When the (110) facet of GeSiO₄ (C222₁, orthorhombic) (15.0 Å slab) is calculated with DFT-PBEsol, the E_surf is 0.97 J/m².

When the (112̄0) facet of Ga₂AlSb₃ (P3m1, trigonal) (8.8 Å slab) is calculated with DFT-PBE, the E_surf is 0.47 J/m².

When the (010) facet of CuAl₃ (C2/m, monoclinic) (8.4 Å slab) is calculated with PET-OMAD-S (machine-learned potential), the E_surf is 1.13 J/m².

We ran DFT-PBE on the (110) facet of L10 MnGa (P4/mmm, tetragonal) (11.5 Å slab) and found that its E_surf is 1.41 J/m².

We ran SevenNet-0 (machine-learned potential) on the (101) facet of Th₃Si₂ (P4/mbm, tetragonal) (7.3 Å slab) and found that its E_surf is 1.13 J/m².

We ran PET-OMat-S (machine-learned potential) on the (110) facet of NbFeSb (F4̄3m, cubic) (4.2 Å slab) and found that its E_surf is 1.65 J/m².

We ran PET-MAD-S 1.6+D3(BJ) (machine-learned potential) on the (100) surface of Na2PdAs2 (Cmcm) (12.0 Å film) and found that its E_surf is 0.56 J/m².

When the (11-20) surface of NbVN2 (P3m1) (7.8 Å film) is calculated with DFT-PBE, the E_surf is 1.35 J/m².

When the (100) facet of WMo (Cmmm, orthorhombic) (11.0 Å slab) is calculated with SevenNet-l3i5 (machine-learned potential), the E_surf is 4.40 J/m².

We ran MACE-MPA-0 (machine-learned potential) on the (110) facet of L10 FePt (11.4 Å slab) and found that its E_surf is 2.05 J/m².

When the (110) facet of Mn₂CoNi (P4/mmm, tetragonal) (4.0 Å slab) is calculated with DFT-PBEsol, the E_surf is 2.43 J/m².

When the (010) facet of AuCu₄Al₅ (Cm, monoclinic) (4.1 Å slab) is calculated with PET-OMat-S (machine-learned potential), the E_surf is 1.10 J/m².

As measured, Cu0.8Au0.2 (alloy) has a mean surface energy of 1.16 J/m² (1123 K). When the (10-11) surface of AuCu4 (R-3m) (6.9 Å film) is calculated with MACE-MPA-0 (machine-learned potential), the E_surf is 1.06 J/m².

When the (110) surface of double perovskite Cs2AgInF6 (Fm-3m) (12.7 Å film) is calculated with PBE+D3 (remark: doubtful: it includes the strain energy of another functional's geometry), the E_surf is 0.51 J/m².

When the (311) facet of fcc Rh (11.4 Å slab) is calculated with r2SCAN+rVV10 (remark: doubtful: it includes the strain energy of another functional's geometry), the E_surf is 3.06 J/m².

We ran DFT-PBEsol on the (100) surface of NbCrC (P4/nmm) (4.6 Å film) (remark: doubtful) and found that its E_surf is 3.53 J/m².

When the (110) facet of YCu (Pm3̄m, cubic) (12.1 Å slab) is calculated with DFT-PBE (remark: doubtful: it includes the strain energy of another functional's geometry), the E_surf is 1.08 J/m².

When the (001) facet of Co₂AlBi (P2₁, monoclinic) (10.0 Å slab) is calculated with DFT-PBEsol (remark: doubtful: it includes the strain energy of another functional's geometry), the E_surf is 1.12 J/m².

When the (112̄0) facet of hexagonal Li₃P (P6₃/mmc, hexagonal) (8.5 Å slab) is calculated with PBE+D3 (remark: doubtful: it includes the strain energy of another functional's geometry), the E_surf is 0.98 J/m².

We ran DFT-PBE on the (112̄0) facet of HfZrN₂ (P6̄m2, hexagonal) (7.9 Å slab) (remark: doubtful: it includes the strain energy of another functional's geometry) and found that its E_surf is 2.59 J/m².

When the (100) facet of TaW (Cmmm, orthorhombic) (14.4 Å slab) is calculated with DFT (r2SCAN), the E_surf is 3.70 J/m².

When the (001) facet of scheelite-type SrMoO₄ (12.2 Å slab) is calculated with DFT-PBEsol (remark: doubtful: it includes the strain energy of another functional's geometry), the E_surf is 0.47 J/m².

When the (101) facet of CuAl2-type Fe₂B (8.0 Å slab) is calculated with MACE-MPA-0 (machine-learned potential), the E_surf is 2.74 J/m².

We ran DFT-PBEsol on the (110) surface of half-Heusler TaFeSb (F-43m) (18.9 Å film) (remark: doubtful: it includes the strain energy of another functional's geometry) and found that its E_surf is 2.36 J/m².

When the (001) facet of MgTa₂O₆ (P4₂/mnm, tetragonal) (13.8 Å slab) is calculated with DFT-PBEsol, the E_surf is 2.27 J/m².

We ran r2SCAN+D3(BJ) on the (112̄0) facet of layered hexagonal AlN (P6₃/mmc, hexagonal) (9.9 Å slab) and found that its E_surf is 2.52 J/m².

When the (101̄1) facet of rhombohedral Sb (10.8 Å slab) is calculated with PBE+D3(BJ), the E_surf is 0.48 J/m².

When the (112̄0) facet of AlBN₂ (P3m1, trigonal) (8.6 Å slab) is calculated with PET-OMat-S (machine-learned potential), the E_surf is 0.91 J/m².

We ran PET-OMat-S (machine-learned potential) on the (110) facet of V₂N (I4₁/amd, tetragonal) (4.2 Å slab) and found that its E_surf is 2.68 J/m².

When the (100) facet of HfZrO₄ (Pmmn, orthorhombic) (3.6 Å slab) is calculated with DFT-PBE, the E_surf is 0.80 J/m².

We ran SevenNet-0 (machine-learned potential) on the (100) facet of TaNb₃N₄ (Imm2, orthorhombic) (5.9 Å slab) and found that its E_surf is 1.62 J/m².

We ran r2SCAN+rVV10 on the (101̄0) facet of In₆P₃SbAs₂ (P31m, trigonal) (19.2 Å slab) and found that its E_surf is 0.65 J/m².